Computed values

pristine (100) facet of Cu, ordered monolayer of the phosphonic acid C6H7O3P (R-PO(OH)2 → RPO3* + H2, R = phenyl), 3.94 molecules per nm², 2 per cell | r2SCAN+rVV10 on rev-vdW-DF2 geometries (remark: not checked against measurements) | reaction energy per molecule relative to the uncoated surface and gas-phase molecules (negative = favorable) -2.03 eV | bare-substrate work function 4.66 eV